Simulation summary

| crystal | symmetry | case | functional | remark | result |
|---|---|---|---|---|---|
| LiNaAg2I4 | I-42m | - | MS-B86bl | doubtful: it includes the strain energy of another functional's geometry | mixing energy relative to LiAg3I4 and LiNa3I4 in the I-42m structure 2.625 meV/atom |
| HgCdSTe | P3m1 | - | r2SCAN | - | formation energy from the elements -0.43 eV atom⁻¹ |
| Ba2Pd2SiGe5 | Amm2 | - | PBEsol | - | density of states within about 0.4 eV of the Fermi energy 0.346 states/eV per atom; Voigt–Reuss–Hill shear modulus 44.29 GPa; Young's modulus (Voigt–Reuss–Hill average) 112.5 GPa; maximum phonon frequency at Γ (simulation cell) 287.0 1/cm; mixing energy relative to BaPdSi3 and BaPdGe3 in the I4mm structure 3.119 meV/atom; Hill-averaged Poisson ratio 0.271 |
| InAl4P5 | R3m | P = 4.5 GPa | PBEsol | - | theoretical minimum direct band gap 2.063 eV |
| Sr2AuP | R3m | - | PBE0 | - | theoretical minimum direct band gap 1.663 eV |
| ScInZr2C4 | Cmmm | - | r2SCAN | - | formation energy from the elements -0.21 eV atom⁻¹ |
| CdGa4P4Se | R3m | +0.5% uniaxial strain parallel to [0001] | SCAN+rVV10 | - | theoretical minimum direct band gap 1.506 eV |
| L21 TiRu2Al | - | - | PBEsol | - | density of states within about 0.2 eV of the Fermi energy 0.910 states/eV per atom; average Fermi velocity 3.432 10⁵ m/s |
| In2AlGaSe4 | C2 | on the lattice of In2AlGaS4 | PBEsol | - | average distance from each atom to its closest neighbor 2.547 Å; mean distance between the selenium site and the 2 closest atoms 2.403 Å |
| TiWVC3 | P3m1 | - | r²SCAN+rVV10 | - | density of states within about 0.2 eV of the Fermi energy 0.458 states/eV per atom |
| Cu4Si2S4TeSe | Cm | - | PBEsol | - | CBM effective mass 0.29 m_0 |
| thortveitite-type In2Si2O7 | - | - | r2SCAN | - | bulk modulus 171 GPa |
| Bi4O4TeS | Cmmm | - | PBEsol | without LO-TO splitting | maximum zone-center phonon frequency (no LO-TO splitting) 461 1/cm |
| Cu2ZrSeS2 | Cm | - | SG4 | - | formation energy from the elements -0.83 eV atom⁻¹ |
| CsK2SbO4 | I-42m | P = 5 GPa | r2SCAN | - | mean atomic volume 19.3 Å3/atom |
| TlSbF4 | C2 | (001) in-plane biaxial strain of -1% | MACE-MPA-0 (machine-learned potential) | without LO-TO splitting | maximum zone-center phonon frequency (no LO-TO splitting) 484 1/cm |